Calculated properties

monoclinic HfO2, vacancy on the oxygen sublattice, on the O site with 3 Hf neighbours at a mean 2.08 Å, net spin 0 μB at charge +2 and 1 μB at charge +1; DD-r2SCAN; transition level above valence band (+2/+1) 4.06 eV; transition level below conduction band (+2/+1) 2.52 eV
alpha-Al2O3 in R-3c, hafnium substitutional on aluminum, in its lowest form at each charge; HSE06 hybrid DFT (remark: not checked against measurements); transition level above valence band (+1/0) 6.79 eV; pressure coefficient of the transition level's height above the valence band (+1/0) 6 meV/GPa; pressure coefficient of the transition level's depth below the conduction band (+1/0) 45 meV/GPa
α-GeTe in R3m, fluorine substitutional on tellurium; r2SCAN+rVV10 with HSE06 band edges (remark: spin-orbit coupling matters here, and is left out; this method missed its lab check); transition level above valence band (+1/-1) 0.52 eV; transition level below conduction band (+1/-1) 0.20 eV
ZrO2 in Pca21, cobalt at an interstitial site; G₀W₀@r2SCAN + r2SCAN relaxation energies (remark: a lower state may be missing; less sure for a partly filled d or f shell; the carriers may be the host's own; a charge may not be stable; the host's gap may be too narrow; not converged with the cell's size; not checked against measurements); transition level above valence band (+4/+3) 0.31 eV
ZnO, defect pair of a copper substitutional on zinc and lithium at an interstitial site, in its lowest form at each charge; r2SCAN meta-GGA (remark: not checked against measurements); transition level above valence band (+1/0) 0.63 eV; pressure coefficient of the transition level's height above the valence band (+1/0) 15 meV/GPa; pressure coefficient of the transition level's depth below the conduction band (+1/0) -5 meV/GPa
N on O's site in amorphous In-Ga-Zn oxide (In:Ga:Zn = 5:1:6), at an O site originally bonded to Zn at 1.97 Å, In at 2.05 Å, In at 2.12 Å, Zn at 2.33 Å; r2SCAN meta-GGA (remark: a learned potential made the glass; not checked against measurements, and a related check on crystals missed; one site in one model); transition level above valence band (+1/-1) 0.67 eV
WO3 in P21/c, arsenic substitutional on tungsten; DD-RSH-CAM (remark: the carriers may be the host's own; a charge may not be stable; this method missed its lab check); transition level above valence band (+3/+2) 1.75 eV; transition level below conduction band (+3/+2) 2.14 eV
2H-WS2 in P63/mmc, silicon substitutional on tungsten; r2SCAN+rVV10 with HSE06 band edges; transition level above valence band (0/-1) 0.50 eV; transition level below conduction band (0/-1) 1.08 eV; transition level above valence band (-1/-2) 0.87 eV; transition level below conduction band (-1/-2) 0.71 eV
InGaZnO4 in P2/m, silver substitutional on gallium, with its cations ordered, net spin 1 μB at charge +1 and 0 μB at charge 0; DD-r2SCAN; transition level above valence band (+1/0) 0.88 eV; transition level below conduction band (+1/0) 3.20 eV
alpha-quartz SiO2 in P3221, vacancy of Si, net spin 1 μB at charge -3 and 0 μB at charge -4, in a metastable form at charge -3; HSE06 hybrid DFT (remark: an unsure charge correction); transition level above valence band (-3/-4) 5.11 eV; transition level below conduction band (-3/-4) 2.71 eV
zinc blende Si0.5Ge0.5, nickel substitutional on silicon, an ordered alloy, net spin 1 μB at charge -1 and 2 μB at charge -2; HISS (remark: the spin is unsure; this method missed its lab check); transition level above valence band (-1/-2) 0.73 eV; transition level below conduction band (-1/-2) 0.62 eV
beta-Ga2O3 in C2/m, Pt on Ga's site, on the Ga site with 6 O neighbours at a mean 2.00 Å, net spin 0 μB at charge +1 and 1 μB at charge 0; r2SCAN meta-GGA (remark: this method missed its lab check); transition level above valence band (+1/0) 2.73 eV; transition level below conduction band (+1/0) 0.29 eV
monoclinic As2Te3, hydrogen at an interstitial site; DD-RSH-CAM (remark: a lower state may be missing; spin-orbit coupling matters here, and is left out; this method missed its lab check); transition level above valence band (+1/-1) 0.33 eV; transition level below conduction band (+1/-1) 0.27 eV
beta-Si3N4 in P63/m, Nb on Si's site, net spin 0 μB at charge -3 and 1 μB at charge -4, in a metastable form at charge -3; r2SCAN meta-GGA (remark: one charge is never the lowest (negative U); an unsure charge correction; this method missed its lab check); transition level above valence band (-3/-4) 4.37 eV; transition level below conduction band (-3/-4) 0.62 eV
missing Mo atom next to an adsorbed H atom in unsupported monolayer 2H-MoTe2; dielectric-dependent range-separated hybrid r2SCAN (remark: the same atoms are lower as another defect; such values missed their lab check); transition level above valence band (+1/0) 0.43 eV; transition level below conduction band (+1/0) 1.48 eV; transition level relative to the vacuum level (+1/0) -4.97 eV; transition level above valence band (0/-1) 1.10 eV; transition level below conduction band (0/-1) 0.81 eV; transition level relative to the vacuum level (0/-1) -4.30 eV
free-standing 1T-PtSe2 monolayer with Si at the Se site; dielectric-dependent range-separated hybrid r2SCAN (remark: such values missed their lab check); transition level above valence band (+1/0) 0.31 eV; transition level below conduction band (+1/0) 2.16 eV; transition level relative to the vacuum level (+1/0) -6.13 eV; transition level above valence band (0/-1) 1.96 eV; transition level below conduction band (0/-1) 0.52 eV; transition level relative to the vacuum level (0/-1) -4.49 eV
ferroelectric LiNbO3 in R3c, yttrium substitutional on niobium; r2SCAN with HSE06 band edges (remark: less sure for a partly filled d or f shell; the host's gap is unsure; the carriers probably lie mostly on the host's atoms); transition level above valence band (+4/+2) 1.07 eV; transition level below conduction band (+4/+2) 3.96 eV
ordered Hf0.5Zr0.5O2 in Pc, manganese substitutional on hafnium, net spin 4 μB at charge -1 and 5 μB at charge -2; r2SCAN meta-GGA (remark: this method missed its lab check); transition level above valence band (-1/-2) 2.35 eV; transition level below conduction band (-1/-2) 2.11 eV
zinc blende SiC, defect pair of an oxygen substitutional on carbon and an oxygen substitutional on carbon, in its lowest form at each charge; r2SCAN meta-GGA (remark: the pair may not be bound; not checked against measurements); transition level above valence band (+4/+2) 0.32 eV; pressure coefficient of the transition level's height above the valence band (+4/+2) 5 meV/GPa; pressure coefficient of the transition level's depth below the conduction band (+4/+2) -8 meV/GPa
Si, technetium at an interstitial site, net spin 0 μB at charge +1 and 1 μB at charge 0; HISS (remark: this method missed its lab check); transition level above valence band (+1/0) 0.81 eV; transition level below conduction band (+1/0) 0.61 eV
added Zn atom in a-Al2O3, mean over cells' lowest sites; r2SCAN+rVV10 on r2SCAN geometries (remark: not checked against measurements; a learned potential made the glass); transition level above valence band (+2/0) 2.81 eV
paratellurite (TeO2), copper at an interstitial site; G₀W₀@r2SCAN + r2SCAN relaxation energies (remark: a lower state may be missing; less sure for a partly filled d or f shell; the host's gap may be too narrow; not converged with the cell's size; not checked against measurements); transition level above valence band (+2/+1) 1.88 eV; transition level above valence band (+1/-1) 3.16 eV
GeAsSe in Pnna, silicon at an interstitial site; DD-RSH-CAM (remark: a lower state may be missing; this method missed its lab check); transition level above valence band (+2/+1) 0.82 eV; transition level below conduction band (+2/+1) 1.66 eV
cubic SrTiO3 in Pm-3m, Ta on Sr's site; HSE06 + a hydrogenic model with r2SCAN's band mass (remark: spin-orbit coupling matters here, and is left out; less sure for a partly filled d or f shell; the host's gap is unsure); transition level above valence band (+3/+2) 3.33 eV; transition level below conduction band (+3/+2) 0.00 eV; transition level above valence band (+2/+1) 3.33 eV; transition level below conduction band (+2/+1) 0.00 eV; transition level above valence band (+1/0) 3.33 eV; transition level below conduction band (+1/0) 0.00 eV